Calculated properties

With r²SCAN, we obtain for Sc2Te3 [I41md] a heat of formation of -1.12 eV per atom.
Calculations on Ni6SnSb [P-6m2] (1 + 1 superlattice) with GGA-PBEsol yield a heat of formation of -0.21 eV per atom.
Calculations on Sc3Ru2Fe [Cmmm] with PET-OMat-S (machine-learned potential) yield a heat of formation of -0.34 eV per atom.
Calculations on CaBiSbO4 [C2/m] (superlattice with a 2 + 2 repeat) with AM05 (remark: doubtful: it includes the strain energy of another functional's geometry) yield a heat of formation of -1.81 eV per atom.